Simulation summary

Crystal; Symmetry; System; Functional; Result; observed
Cl1 N1 Ni2; P-4m2; -; PET-OMAD-S (machine-learned potential); lowest optical phonon at the zone centre (negative if imaginary) 131.9 cm⁻¹; -
3C-SiC; F-43m; +2% biaxial strain in the (001) plane; GGA-PBEsol; "lowest optical phonon at the zone centre (negative if imaginary) 759.8 cm⁻¹; mean electronic relative permittivity 7.158; long-wavelength refractive index (mean over directions) 2.675; birefringence (extraordinary less ordinary index) -0.026"; "unstrained SiC (3C, F-43m): electronic permittivity = 6.52; unstrained SiC (cubic, F-43m): refractive index = 2.65 (at 589 nm); unstrained SiC (phase not stated): size of the birefringence = 0.043 (visible)"
InGaAlP3; P3m1; -; PET-OMAD-S (machine-learned potential); lowest optical phonon at the zone centre (negative if imaginary) 37.23 cm⁻¹; -
As1 B1 In1 Sb1; Pmm2; -; PBE+D4; lowest optical phonon at the zone centre (negative if imaginary) 36.32 cm⁻¹; -
2H-WSe2; -; -; optB88-vdW; lowest optical phonon at the zone centre (negative if imaginary) 30.99 cm⁻¹; -
Al1 N3 Ti2; P63mc; -; MACE-MPA-0 (machine-learned potential); lowest optical phonon at the zone centre (negative if imaginary) 84.00 cm⁻¹; -
Cu2 Sc1; I4/mmm; -; DFT-LDA; lowest optical phonon at the zone centre (negative if imaginary) 166.1 cm⁻¹; -
In3 Y1; Pm-3m; at 10 GPa; PET-OMAD-S (machine-learned potential); lowest optical phonon at the zone centre (negative if imaginary) 115.5 cm⁻¹; -